Calculated properties

| compound | symmetry | functional | result |
|---|---|---|---|
| ScTiCoRh | P4mm | r2SCAN meta-GGA | imaginary part of the interband dielectric function at 0.5 eV 53; imaginary part of the interband dielectric function at 0.75 eV 37; imaginary part of the interband dielectric function at 1 eV 29; imaginary part of the interband dielectric function at 1.25 eV 27; imaginary part of the interband dielectric function at 1.5 eV 19; imaginary part of the interband dielectric function at 2 eV 17 |
| Ga2 In2 Sr1 | No. 139 | r2SCAN meta-GGA | imaginary part of the interband dielectric function at 0.5 eV 49; imaginary part of the interband dielectric function at 0.75 eV 22; imaginary part of the interband dielectric function at 1 eV 21; imaginary part of the interband dielectric function at 1.25 eV 25; imaginary part of the interband dielectric function at 1.5 eV 30; imaginary part of the interband dielectric function at 2 eV 30 |
| Ir8 Rh2 Ta1 | No. 12 | r2SCAN meta-GGA | imaginary part of the interband dielectric function at 3 eV 21; imaginary part of the interband dielectric function at 5 eV 7.9 |
| Ca1 Cu1 Sr1 | No. 63 | r2SCAN meta-GGA | imaginary part of the interband dielectric function at 3 eV 3.4; imaginary part of the interband dielectric function at 5 eV 1.7 |
| Sc2Ni2Al | Immm | r2SCAN meta-GGA | imaginary part of the interband dielectric function at 0.5 eV 69; imaginary part of the interband dielectric function at 0.75 eV 35; imaginary part of the interband dielectric function at 1 eV 23; imaginary part of the interband dielectric function at 1.25 eV 22; imaginary part of the interband dielectric function at 1.5 eV 21; imaginary part of the interband dielectric function at 2 eV 17 |
| Ca2RhPtZn | Imm2 | r2SCAN meta-GGA | imaginary part of the interband dielectric function at 3 eV 10; imaginary part of the interband dielectric function at 5 eV 4.7 |
| Ga1 Hf4 N2 Sn1 | No. 187 | r2SCAN meta-GGA | imaginary part of the interband dielectric function at 0.5 eV 50; imaginary part of the interband dielectric function at 0.75 eV 33; imaginary part of the interband dielectric function at 1 eV 32; imaginary part of the interband dielectric function at 1.25 eV 26; imaginary part of the interband dielectric function at 1.5 eV 20; imaginary part of the interband dielectric function at 2 eV 19 |
| Ag1 Sb2 Te3 | No. 71 | r2SCAN+rVV10 | imaginary part of the interband dielectric function at 3 eV 7.9; imaginary part of the interband dielectric function at 5 eV 2.8 |